rhombohedral GeSi4C5 (space group R3m) by rev-vdW-DF2 → formation energy 0.49 eV per atom
monoclinic GeSn5N8 (space group Pm) by LDA → formation energy 0.00 eV per atom
monoclinic BiSbSeTe2 (space group P21/m) by SevenNet-0+D3(BJ) (machine-learned potential) → formation energy -0.25 eV per atom
cubic Sc3SnN (space group Pm-3m) by PBE → formation energy -1.28 eV per atom